adsorbate-free W (110) facet, surface W atom (bonded to 10 W, and to 2 C of the adsorbate; 0.1 Å above the adsorbate-free surface's top heavy atom) beside intact adsorbed C2H4, coverage = 0.88/nm2 by PBEsol ΔSCF on r2SCAN+rVV10 geometries (remark: its lab check passed, but had no case like this) → W 4f7/2 core-level binding energy relative to E$_F$ (calibrated against one experimental peak) 31.32 eV, E$_B$(W 4f7/2) − E$_B$(substrate W 4f7/2) -0.08 eV
hydroxylated (0001) surface of α-Al$_2$O$_3$ with a bridging OH density of 15.3 nm⁻², W atom (in F4W; bonded to 4 F, and to 3 O of the surface) of the adsorbed product of the step O-H* + O-WF5* → (O)2WF4* + HF (earlier: WF6 binds at O-H and loses F as HF), coverage = 0.73/nm2 by HSE06 ΔSCF on r2SCAN+rVV10 geometries (remark: its lab check passed, but had no case like this; its calibration, in a metal, may not carry over; the product may have lower forms; less sure, as electrons probably drifted into a level that the hole pulls down; functionals disagree widely; less sure for a transition metal in a compound) → W 4f7/2 BE (vs. E$_{vac}$ of the adsorbate-free surface, one-point calibration to experiment) 41.22 eV